With RPBE//r2SCAN+rVV10, we obtain for the reaction In* + 3 HCl(g) + 2 PMe3(g) → In vacancy holding 3 H + InCl3(PMe3)2(g) at a top In atom (originally bonded to 5 O) on In2O3 (bixbyite), (111) surface, no adsorbates (1.78 nm² supercell) (remark: not checked against measurements) a ΔE_overall per atom removed of -3.10 eV. Calculations on the reaction Zr* + 4 F* + 2 SiBr4(g) → Zr vacancy + ZrF2Br2(g) + 2 SiFBr3(g) at a top Zr atom (originally bonded to 6 F) on beta-ZrF4 (100) (1.54 nm² supercell) with r2SCAN+rVV10 (remark: this method missed its lab check on which materials etch) yield a ΔE_overall per atom removed of 2.71 eV. With r2SCAN+rVV10, we obtain for the etch reaction Mo(s) + 2 HCOOH(g) → Mo(HCOO)2(g) + H2(g) of bulk Mo [Im-3m] a ΔE_overall per atom removed of 2.13 eV. With r2SCAN+rVV10, we obtain for the reaction Al* + 3 F* + N2H4(g) → Al vacancy + AlF3(N2H4)(g) at a top Al atom (originally bonded to 5 F) on five-coordinate site of α-AlF3(01-12) (1.92 nm² supercell) (remark: not checked against measurements) a ΔE_overall per atom removed of 3.77 eV. With rev-vdW-DF2//r2SCAN+rVV10, we obtain for the reaction Hf* + 4 Cl* + PEt3(g) → Hf vacancy + HfCl4(PEt3)(g) at a top Hf atom (originally bonded to 4 O and 3 Cl) on chlorine-terminated m-HfO2(-111) with a Cl surface density of 9.2 nm⁻² (1.31 nm² supercell) (remark: not checked against measurements; includes the strain of a crowded layer; may include a rearrangement of the surface) a ΔE_overall per atom removed of -0.21 eV. With ωB97M-V//r2SCAN+rVV10, we obtain for the reaction Sr* + 2 F* + SiH4(g) → Sr vacancy + SrHF(g) + SiH3F(g) at a top Sr atom (originally bonded to 7 F) on SrF2(111) (1.29 nm² supercell) (remark: r2SCAN+rVV10 missed its lab check on which materials etch) a ΔE_overall per atom removed of 7.90 eV. With rev-vdW-DF2//r2SCAN+rVV10, we obtain for the reaction Zn* + 2 F* + TMEDA(g) → Zn vacancy + ZnF2(TMEDA)(g) (TMEDA = tetramethylethylenediamine) at a top Zn atom (originally bonded to 5 F) on ZnF2(110) (1.65 nm² supercell) (remark: not checked against measurements) a ΔE_overall per atom removed of 1.46 eV. Calculations on the reaction Hf* + 4 F* + 4 HCOOH(g) → Hf vacancy + Hf(HCOO)4(g) + 4 HF(g) at a top Hf atom (originally bonded to already come out onto the surface, 6.3 Å from its site, and has 6 F) on fluorinated monoclinic HfO2(-111), with 18.3 F per nm² (in a rebuilt form of the surface, 1.31 nm² cell) with r2SCAN+rVV10 (remark: this method missed its lab check on which materials etch; the surface has many rebuilt forms, and lower ones may exist; the surface is metastable, as it has a lower form) yield a ΔE_overall per atom removed of 3.44 eV. Calculations on the etch reaction CoCl2(s) + CH3OH(g) → CoCl(OCH3)(g) + HCl(g) of CoCl2 (bulk) [R-3m] with rev-vdW-DF2//r2SCAN+rVV10 (remark: only r2SCAN+rVV10 has a lab check's verdict) yield a ΔE_overall per atom removed of 2.39 eV. Calculations on the etch reaction MgCl2(s) + H(Me2amd)(g) → MgCl(Me2amd)(g) + HCl(g) (Me2amd = N,N'-dimethylacetamidinate) of MgCl2 (bulk) [R-3m] with HSE06-D3(BJ)//r2SCAN+rVV10 (remark: only r2SCAN+rVV10 has a lab check's verdict) yield a ΔE_overall per atom removed of 2.89 eV. With r2SCAN+rVV10, we obtain for the reaction Sc* + 3 Hacac(g) → Sc vacancy holding 3 H + Sc(acac)3(g) at a top Sc atom (originally bonded to 5 O) on bare bixbyite Sc2O3(111) (1.67 nm² cell) (remark: this method missed its lab check on which materials etch; the last uptake includes an O atom's return to its site) a ΔE_overall per atom removed of -1.50 eV. Calculations on the reaction Mg* + 2 F* + HNMe2(g) → Mg vacancy + MgF(NMe2)(g) + HF(g) at a top Mg atom (originally bonded to 5 F) on MgF2(110) (1.58 nm² supercell) with ωB97M-V//r2SCAN+rVV10 (remark: r2SCAN+rVV10 missed its lab check on which materials etch) yield a ΔE_overall per atom removed of 7.38 eV.